Computed values

crystal  symmetry  case  functional  remark  result
amorphous phase of In-Ga-Zn-O with 2:1:2 cation stoichiometry  -  Ga atom (bonded to 4 O; 3.52 Å from the defect) at an O vacancy holding two H (charge +2; as one H on metal and a hydroxyl; the missing O was bonded to 2 In and 1 Zn; nearest metals In at 1.8 Å, Zn at 2.5 Å, Zn at 2.7 Å, In at 2.8 Å and Zn at 3.2 Å)  HSE06 on r²SCAN geometries  such values missed their lab check; a learned potential made the glass; the structure isn't a minimum in HSE06; includes a lasting rearrangement of the glass  quadrupole interaction constant C_Q of the ⁷¹Ga nucleus 15.3 MHz
nitrogen dangling bond with two Ga neighbours and one Al neighbour plus an added F atom, near the interface of Si3N4 grown on the polar faces of Al0.25Ga0.75N  -  depth 1.1 Å in the Al0.25Ga0.75N, N-polar (000-1) face against Si3N4, interface 2  r2SCAN  one site in one model; the site was built around H, so may be tight; a lower structure may be missing; the passivant doesn't stay bonded at the defect; the defect moves or rebonds away from this site; its depth differs with its charge; not checked against measurements  fluorine binding energy (> 0 if bound) relative to the interstitial 6.0 Å within Al0.25Ga0.75N, EF at mid-gap of Al0.25Ga0.75N 1.76 eV; Eb (positive = bound) vs. F_i at 6.0 Å depth in Al0.25Ga0.75N, EF = E_CBM of Al0.25Ga0.75N 1.51 eV
bare GaN(10-10)  -  surface Ga atom (bonded to 4 N, and to Ga of the adsorbate; 1.1 Å below the adsorbate-free surface's top heavy atom) beside reacted GaMe3 (split into CH3Ga (on Ga and N) and 2 × CH3 (on Ga)), coverage 1.01 per nm²  r²SCAN+rVV10  other products may be lower  shortest Ga–N bond 1.86 Å; largest bond length d(Ga–N) 1.95 Å; length of the Ga–Ga bond to the adsorbate 2.51 Å
intermediate complex in the ligand exchange RhF6 + SiCl4 → RhClF5 + SiCl3F in the gas phase  -  quartet state, no reacting bonds besides the old Rh-F and the new Si-F  PW6B95-D3(BJ)//ωB97X-D3(BJ)  not checked against measurements  enthalpy relative to the separated reactants at 298 K -78.7 kJ/mol
intermediate in the aqueous cleavage of the Si-H bond of SiH-H on an edge of a ten-atom cage cut from silicon and capped with H, as on a (100) face (a cluster model of silicon) by NH2O⁻  -  3 further explicit waters, etchant at 1 mol/L, associative path; at this point: adduct  B3LYP-D4/C-PCM  -  r(Si–H_leaving) 1.501 Å; new-bond length d(Si–O) 1.889 Å; angle between the newly formed bond and the leaving-group bond 89 deg
cyclo[CCHCHCHCH]* ⟶ CHCHCHCCH* on CoSi2(110) with mixed Co/Si termination  -  -  rev-vdW-DF2  the saddle is mainly another motion than the bond's breaking  C–C separation in the transition state of the bond undergoing scission 3.06 Å; magnitude of the TS imaginary frequency with the slab atoms held fixed 177 cm-1; transition-state net Bader charge of the adsorbate -2.44 e; zero-point energy correction to the forward activation energy -0.14 eV
h-boron nitride  P63/mmc  complex of an Al dopant on a B site and antisite B on the N sublattice, at the measured lattice, charge +3, spin 1/2, about Cs symmetry, nucleus: N with 4 B at 1.54 to 1.57 Å, 1.57 Å from the atom with the most spin  HSE06  -  smallest-magnitude principal value of the ¹⁴N hyperfine tensor 2.76 MHz; nitrogen-14 hyperfine interaction tensor eigenvalue with the middle absolute value 3.06 MHz; largest-magnitude principal component of the nitrogen-14 hyperfine interaction 7.91 MHz; core polarisation term of the ¹⁴N isotropic HFCC -0.66 MHz
a single Au adatom at an A step (with a square microfacet) of Zr(0001)  -  -  transition-state theory on r²SCAN+rVV10 with PBEsol's prefactor  this method missed its lab check on barriers; the slab's magnetism may be an artefact  downhill hop rate across the step edge, per path, 25 °C 4000 s⁻¹; downhill hop rate across the step edge, per path, 100 °C 210000 s⁻¹; downhill hop rate across the step edge, per path, 250 °C 2e+07 s⁻¹; downhill hop rate across the step edge, per path, 400 °C 2.4e+08 s⁻¹